Simulation summary

1. MnFe (P-6m2, hexagonal), ordered P-6m2 structure with 64% unlike-atom pairs: EV93 net magnetization 3.1 Bohr magnetons per atom